Calculated properties

At the GGA-PBEsol level, CuAsTe₃ [Cmc2₁] shows a ΔE_f of 0.04 eV atom⁻¹. At the SCAN level, ScGaO₃ [R-3] (remark: doubtful: it includes the strain energy of another functional's geometry) shows a ΔE_f of -2.89 eV atom⁻¹. According to GGA-PBEsol, Hf₃SnO₈ [R-3m] has a ΔE_f of -3.10 eV atom⁻¹. At the GGA-PBEsol level, Hg₂Mn₂STe₃ [Pmmm] shows a ΔE_f of 0.02 eV atom⁻¹. According to r²SCAN, HfZr₃CN₂ [Imm2] has a ΔE_f of -1.47 eV atom⁻¹. At the DFT-LDA level, RbNaCu₂H₄ [F-43m] shows a ΔE_f of -0.14 eV atom⁻¹. At the PET-OMat-S (machine-learned potential) level, Nb5CrC3N3 [P3m1] shows a ΔE_f of -0.58 eV atom⁻¹. At the r²SCAN level, LaCuCoP₂ [I-4m2] (remark: doubtful: it relaxed to a cell whose proportions differ from the given one's by over 8%) shows a ΔE_f of -0.85 eV atom⁻¹. According to DFT-LDA, CoCuAl₄O₈ [F-43m] (remark: doubtful: it includes the strain energy of another functional's geometry) has a ΔE_f of -2.73 eV atom⁻¹. At the TPSS level, Cs3O4F [I4/mmm] (remark: doubtful: it includes the strain energy of another functional's geometry) shows a ΔE_f of -1.20 eV atom⁻¹. At the MACE-MPA-0 (machine-learned potential) level, MoFeCoGe [F-43m] shows a ΔE_f of 0.04 eV atom⁻¹. According to HSE, SrHg5Bi4 [P-3m1] (remark: doubtful: it includes the strain energy of another functional's geometry) has a ΔE_f of -0.09 eV atom⁻¹. At the DFT-LDA level, NbNiSi3 [Cmmm] shows a ΔE_f of -0.36 eV atom⁻¹. According to DFT-LDA, ZnSc₂SnO₆ [R3] (remark: doubtful: it includes the strain energy of another functional's geometry) has a ΔE_f of -2.85 eV atom⁻¹. At the optB88-vdW level, BiCo₂F₉ [P321] (remark: doubtful: it includes the strain energy of another functional's geometry) shows a ΔE_f of -2.17 eV atom⁻¹. According to OFR2, YAuSi [P6₃/mmc] has a ΔE_f of -0.89 eV atom⁻¹. At the DFT-LDA level, Pb₄SSe₃ [Cmmm] shows a ΔE_f of -0.55 eV atom⁻¹. According to HSE, Ba₂SrIrSe₆ [Fm-3m] (remark: doubtful: it includes the strain energy of another functional's geometry) has a ΔE_f of -1.08 eV atom⁻¹. At the r2SCAN+rVV10 level, Sc₄NiPd₂Zn [R-3m] shows a ΔE_f of -0.67 eV atom⁻¹. At the MS0 level, Li₂MgSn [F-43m] shows a ΔE_f of -0.38 eV atom⁻¹. At the MACE-MPA-0 (machine-learned potential) level, AgBaCoH6 [F-43m] shows a ΔE_f of -0.18 eV atom⁻¹. At the r²SCAN level, Pb₂NiF₆ [P-3m1] shows a ΔE_f of -2.42 eV atom⁻¹. According to HSE, In₃N₂As [I4/mmm] (remark: doubtful: it includes the strain energy of another functional's geometry) has a ΔE_f of 0.49 eV atom⁻¹. At the GGA-PBEsol level, Sr₂ZrPbO₆ [P2₁/c] shows a ΔE_f of -2.61 eV atom⁻¹. According to r²SCAN, Ba₂SnO₂S₂ [P2₁/m] has a ΔE_f of -2.09 eV atom⁻¹. At the GGA-PBEsol level, Li₂ZnSnS₄ [P-42c] shows a ΔE_f of -0.90 eV atom⁻¹. According to PBEsol+SOC, Ti₂PtAl₃ [R-3m] has a ΔE_f of -0.66 eV atom⁻¹. At the GGA-PBEsol level, Ta2PdSb3 [P-4m2] shows a ΔE_f of -0.16 eV atom⁻¹. According to r²SCAN, Mo₆PtNi₂ [P-3m1] (remark: doubtful: it includes the strain energy of another functional's geometry) has a ΔE_f of 0.25 eV atom⁻¹. According to BLYP, BaCaPt [P4/nmm] has a ΔE_f of -0.92 eV atom⁻¹. At the HSE level, ZrNb₂WC₄ [C2/m] shows a ΔE_f of -0.55 eV atom⁻¹. At the r²SCAN level, Cr₂NiB₂ [Immm] shows a ΔE_f of -0.29 eV atom⁻¹.